Computed values

Q: What does DD-r2SCANH with spin-orbit coupling give for YSbSi2As8Te6 in P3?
A: The smallest vertical gap relative to the band gap E_g, both from DD-r2SCANH is 0.29 eV.

Task: estimate the DD-r2SCANH result for rock-salt MgS in Fm-3m.
Answer: smallest vertical gap relative to the band gap E_g, both from DD-r2SCANH 1.28 eV

Task: estimate the DD-r2SCANH result for trigonal Er2O2CN2 in P-3m1, No. 164 (remark: 4f levels left out).
Answer: smallest vertical gap relative to the band gap E_g, both from DD-r2SCANH 0.00 eV

Task: estimate the DD-r2SCANH with spin-orbit coupling result for hexagonal CdS in P6_3/mmc, No. 194.
Answer: smallest vertical gap relative to the band gap E_g, both from DD-r2SCANH 0.00 eV

Task: estimate the DD-r2SCANH with spin-orbit coupling result for cubic Y3TlF10 in Fm-3m, No. 225.
Answer: smallest vertical gap relative to the band gap E_g, both from DD-r2SCANH 0.10 eV